DFT results

Compound, Case, Method, Remark, Mean length of the As atom's bonds to the host (in the second atomic layer) [Å], Mean length of the As atom's bonds to the host (in the third atomic layer) [Å], Mean length of the As atom's bonds to the host (in the fourth atomic layer) [Å], Mean length of the As atom's bonds to the host (in the eighth atomic layer) [Å]
H-passivated diamond(111), "neutral As atom on C's site, in-plane supercell area 0.88 nm²", r2SCAN+rVV10, a carrier lies partly on the slab's underside; its electronic state is in doubt, 1.81, 1.78, 1.76, 1.76